Computed values

Within harmonic transition-state theory on RPBE//rev-vdW-DF2, the reaction Rh(cod)(Cp)* → Rh(cod)* + (Cp)* on Rh(111) precovered with 7.6 CO per nm² (1.57 nm² cell, cod: 1,5-cyclooctadiene) (remark: the path may rise further; any barrier to entering the layer is left out; only an estimate, as no saddle converged; may be too fast, as any rise to the separated fragments isn't counted) is found to have a log10 of the reaction probability per collision from the gas (300 °C, if the layer doesn't block it) of -11.2.
Within harmonic transition-state theory on RPBE//rev-vdW-DF2, Ru(CO)₄_ads → Ru(CO)₃_ads + CO_ads on the Ru(0001) slab (areal density of preadsorbed CO = 7.9 nm⁻²) (1.02 nm² cell) (remark: only an estimate, as no saddle converged; may be too fast, as any rise to the separated fragments isn't counted) is found to have a log10 of the reaction probability per collision from the gas (300 °C, if the layer doesn't block it) of -6.7.
Within harmonic transition-state theory on RPBE//rev-vdW-DF2, SiHCl₃(ads) → SiCl₃(ads) + H(ads) on Mo₃Si(110) (Si termination, Br precoverage 7.4 nm⁻²) (1.35 nm² cell) (remark: the layer rearranges into a higher form than its reference, and a lower one may exist; DFT didn't follow the whole path; may be too fast, as any rise to the separated fragments isn't counted) is found to have a log10 of the reaction probability per collision from the gas (300 °C, if the layer doesn't block it) of -28.5.
Within harmonic transition-state theory on rev-vdW-DF2, the bond-breaking step HCOOH* → CHOH* + O* on fluorine-precovered molybdenum (321), 10.8 F nm⁻² (1.11 nm² cell) (remark: this method missed its lab check on clean surfaces' barriers; any barrier to entering the layer is left out) is found to have a log10 of the reaction probability per collision from the gas (300 °C, if the layer doesn't block it) of -2.4.
SiH₃N(CH₃)₂(ads) → SiH₂N(CH₃)₂(ads) + H(ads) on Si-terminated tetragonal MoSi₂(112), N(CH₃)₂-precovered at 4.0 nm⁻² (1.24 nm² cell) was studied in harmonic transition-state theory on RPBE//rev-vdW-DF2 (remark: the surface itself rearranges; may be too fast, as any rise to the separated fragments isn't counted), where its log10 of the reaction probability per collision from the gas (300 °C, if the layer doesn't block it) equals -27.5.
the reaction SiH3Cl* → SiH2Cl* + H* on Si-terminated IrSi(011) (axes b < a < c) precovered with 4.4 PF3 per nm² (1.57 nm² cell) was studied in harmonic transition-state theory on rev-vdW-DF2 (remark: this method missed its lab check on clean surfaces' barriers; any barrier to entering the layer is left out), where its log10 of the reaction probability per collision from the gas (300 °C, if the layer doesn't block it) equals -3.7.
the surface step Ir(acac)3* → Ir(CH₃C(O)CC(CH₃)O)(acac)2* + H* on a slab of Ir(211) carrying 5.5 preadsorbed CO per nm² (1.82 nm² cell, acac: acetylacetonate) was studied in harmonic transition-state theory on r2SCAN+rVV10//rev-vdW-DF2 (remark: the same calculation in rev-vdW-DF2 missed its lab check on clean surfaces' barriers; any barrier to entering the layer is left out; may be too fast, as any rise to the separated fragments isn't counted), where its log10 of the reaction probability per collision from the gas (300 °C, if the layer doesn't block it) equals 0.0.
Within harmonic transition-state theory on rev-vdW-DF2, the reaction Ta(CH3)3Cl2* → Ta(CH3)2Cl2* + CH3* on Al-terminated Al3Ta(110) precovered with 17.2 H per nm² (1.4 nm² cell) (remark: this method missed its lab check on clean surfaces' barriers; the surface itself rearranges; the layer rearranges into a higher form than its reference, and a lower one may exist; the search may have missed a lower arrangement of the layer; may include a further rebuilding of the surface; any barrier to entering the layer is left out; only an estimate, as no saddle converged; may be too fast, as any rise to the separated fragments isn't counted; DFT didn't follow the whole path) is found to have a log10 of the reaction probability per collision from the gas (300 °C, if the layer doesn't block it) of -9.3.
the reaction IrCl(CO)₃* → Ir(CO)₃* + Cl* on Al/Ir-terminated IrAl(110) precovered with 5.9 Cl per nm² (1.02 nm² cell) was studied in harmonic transition-state theory on r2SCAN+rVV10//rev-vdW-DF2 (remark: the same calculation in rev-vdW-DF2 missed its lab check on clean surfaces' barriers; the layer rearranges into a higher form than its reference, and a lower one may exist; the barrier may be far too high, as the top wasn't joined to the reactant; no saddle, as the path falls straight to the products; may be too fast, as any rise to the separated fragments isn't counted), where its log10 of the reaction probability per collision from the gas (300 °C, if the layer doesn't block it) equals 0.0.
the reaction SiH3N(CH3)2* → N(CH3)2* + SiH3* on Si-terminated C54-TiSi2(111) precovered with 3.9 (Cp) per nm² (1.82 nm² cell) was studied in harmonic transition-state theory on r2SCAN+rVV10//rev-vdW-DF2 (remark: the same calculation in rev-vdW-DF2 missed its lab check on clean surfaces' barriers; the layer has a lower arrangement that the search missed; the surface itself rearranges; the layer rearranges into a higher form than its reference, and a lower one may exist; getting through the layer probably has a higher barrier; may be too fast, as any rise to the separated fragments isn't counted), where its log10 of the reaction probability per collision from the gas (300 °C, if the layer doesn't block it) equals -12.5.
Within harmonic transition-state theory on optB88-vdW//rev-vdW-DF2, the reaction Ta(CH3)3Cl2* → Ta(CH3)2Cl2* + CH3* on Si-terminated TaSi2(10-12) precovered with 7.9 Cl per nm² (1.53 nm² cell) (remark: the same calculation in rev-vdW-DF2 missed its lab check on clean surfaces' barriers; the surface itself rearranges; counts from the reactant's rearranged layer; the top may be too high, as its layer is in a higher form than the reactant's; may include a further rebuilding of the surface; DFT didn't follow the whole path; may be too fast, as any rise to the separated fragments isn't counted) is found to have a log10 of the reaction probability per collision from the gas (300 °C, if the layer doesn't block it) of -9.4.
the reaction SiH2I2* → SiHI2* + H* on Si-terminated NiSi2(111) precovered with 5.2 CH2CHCH2 per nm² (1.15 nm² cell) was studied in harmonic transition-state theory on r2SCAN+rVV10//rev-vdW-DF2 (remark: the same calculation in rev-vdW-DF2 missed its lab check on clean surfaces' barriers; the layer has a lower arrangement that the search missed; the surface itself rearranges; the search may have missed a lower arrangement of the layer; the barrier may be too low, as DFT didn't follow the whole path), where its log10 of the reaction probability per collision from the gas (300 °C, if the layer doesn't block it) equals -9.3.
the surface reaction ScBr₃(ads) → ScBr₂(ads) + Br(ads) on Al/Sc-terminated Al₃Sc(111) initially covered with CH₃ at 8.6 per nm² (1.16 nm² cell) was studied in harmonic transition-state theory on optB88-vdW//rev-vdW-DF2 (remark: the same calculation in rev-vdW-DF2 missed its lab check on clean surfaces' barriers; the barrier may be too high, as the path starts above the reactants' lowest state; the saddle has no imaginary mode on a rigid slab; may be too fast, as any rise to the separated fragments isn't counted), where its log10 of the reaction probability per collision from the gas (300 °C, if the layer doesn't block it) equals -7.8.
Within harmonic transition-state theory on rev-vdW-DF2, the reaction Ni(CH2CHCH2)(Cp)* → Ni(CH2CHCH2)* + (Cp)* on Ni-terminated δ-Ni2Si(100) (axes b < a < c) precovered with 1.9 CH2CHCH2 per nm² (1.05 nm² cell) (remark: this method missed its lab check on clean surfaces' barriers; the layer rearranges into a higher form than its reference, and a lower one may exist; may be too fast, as any rise to the separated fragments isn't counted) is found to have a log10 of the reaction probability per collision from the gas (300 °C, if the layer doesn't block it) of 0.0.
the reaction Co(Me-amd)2* → Co(Me-amd)* + Me-amd* on Si-terminated CoSi2(111) precovered with 8.1 H per nm² (1.49 nm² cell, Me-amd: N,N'-dimethylacetamidinate) was studied in harmonic transition-state theory on rev-vdW-DF2 (remark: this method missed its lab check on clean surfaces' barriers; the layer has a lower arrangement that the search missed; the saddle has no imaginary mode on a rigid slab; may be too fast, as any rise to the separated fragments isn't counted), where its log10 of the reaction probability per collision from the gas (300 °C, if the layer doesn't block it) equals 0.0.
Within harmonic transition-state theory on RPBE//rev-vdW-DF2, the reaction SiH2Cl2* → SiH2Cl* + Cl* on Si-terminated MnP-type RhSi(011) (axes b < a < c) precovered with 10.1 F per nm² (1.58 nm² cell) (remark: the layer has a lower arrangement that the search missed; the surface itself rearranges; counts from the reactant's rearranged layer; the top may be too high, as its layer is in a higher form than the reactant's; may include a further rebuilding of the surface; any barrier to entering the layer is left out; only an estimate, as no saddle converged) is found to have a log10 of the reaction probability per collision from the gas (300 °C, if the layer doesn't block it) of -17.6.
the decomposition of Si₂H₆* to SiH₃SiH₂* + H* over Ni/Si-terminated NiSi(111) in the presence of preadsorbed atomic chlorine (6.9 atoms/nm²) (1.16 nm² cell) was studied in harmonic transition-state theory on optB88-vdW//rev-vdW-DF2 (remark: the same calculation in rev-vdW-DF2 missed its lab check on clean surfaces' barriers; the surface itself rearranges; any barrier to entering the layer is left out), where its log10 of the reaction probability per collision from the gas (300 °C, if the layer doesn't block it) equals -4.2.
the reaction WO2Cl2* → WO2Cl* + Cl* on Si-terminated tetragonal WSi2(112) precovered with 4.8 CH3 per nm² (1.24 nm² cell) was studied in harmonic transition-state theory on r2SCAN+rVV10//rev-vdW-DF2 (remark: the same calculation in rev-vdW-DF2 missed its lab check on clean surfaces' barriers; the barrier may be far too high, as the path may not begin at the reactant's lowest pose; the saddle has no imaginary mode on a rigid slab; the surface itself rearranges; the layer rearranges into a higher form than its reference, and a lower one may exist; may be too fast, as any rise to the separated fragments isn't counted), where its log10 of the reaction probability per collision from the gas (300 °C, if the layer doesn't block it) equals -5.7.
the reaction Pt(CH2CHCH2)2* → Pt(CH2CHCH2)* + CH2CHCH2* on Si-terminated PtSi(011) (axes b < a < c) precovered with 5.7 I per nm² (1.58 nm² cell) was studied in harmonic transition-state theory on rev-vdW-DF2 (remark: this method missed its lab check on clean surfaces' barriers; the layer rearranges into a higher form than its reference, and a lower one may exist; may be too fast, as any rise to the separated fragments isn't counted), where its log10 of the reaction probability per collision from the gas (300 °C, if the layer doesn't block it) equals -2.5.
the reaction SiH3CH3* → CH3* + SiH3* on Ru/Si-terminated CsCl-type RuSi(110) precovered with 8.2 CH3 per nm² (0.97 nm² cell) was studied in harmonic transition-state theory on r2SCAN+rVV10//rev-vdW-DF2 (remark: the same calculation in rev-vdW-DF2 missed its lab check on clean surfaces' barriers; the saddle has no imaginary mode on a rigid slab; the surface itself rearranges; the layer rearranges into a higher form than its reference, and a lower one may exist; the saddle is mainly another motion than the bond's breaking), where its log10 of the reaction probability per collision from the gas (300 °C, if the layer doesn't block it) equals -22.5.
Within harmonic transition-state theory on r2SCAN+rVV10//rev-vdW-DF2, the reaction Ru(C6H6)(chd)* → Ru(cyclo[CCHCHCHCHCH])(chd)* + H* on Al-terminated RuAl(100) precovered with 22.3 Ru per nm² (1.61 nm² cell, chd: 1,3-cyclohexadiene) (remark: the same calculation in rev-vdW-DF2 missed its lab check on clean surfaces' barriers; the barrier may be far too high, as the path may not begin at the reactant's lowest pose; the program warned about an electronic state; the search may have missed a lower arrangement of the layer; a lower path, on which other bonds change too, may exist; the barrier may be too low, as DFT didn't follow the whole path; may be too fast, as any rise to the separated fragments isn't counted) is found to have a log10 of the reaction probability per collision from the gas (300 °C) of 0.0.
Within harmonic transition-state theory on r2SCAN+rVV10//rev-vdW-DF2, the elementary step Si₃H₈* → SiH₃SiH₂SiH₂* + H* on NbSi₂(10-12) (Si termination) with N(CH₃)₂ pre-adsorbed at 3.9 per nm² (1.53 nm² cell) (remark: the same calculation in rev-vdW-DF2 missed its lab check on clean surfaces' barriers; the surface itself rearranges; the layer rearranges into a higher form than its reference, and a lower one may exist; any barrier to entering the layer is left out) is found to have a log10 of the reaction probability per collision from the gas (300 °C, if the layer doesn't block it) of -1.7.
the decomposition of SiH₂I₂* to SiHI₂* + H* over Co/Si-terminated CoSi(100) in the presence of preadsorbed atomic iodine (5.1 atoms/nm²) (1.17 nm² cell) was studied in harmonic transition-state theory on optB88-vdW//rev-vdW-DF2 (remark: the same calculation in rev-vdW-DF2 missed its lab check on clean surfaces' barriers; the layer rearranges into a higher form than its reference, and a lower one may exist; the search may have missed a lower arrangement of the layer; any barrier to entering the layer is left out), where its log10 of the reaction probability per collision from the gas (300 °C, if the layer doesn't block it) equals -4.8.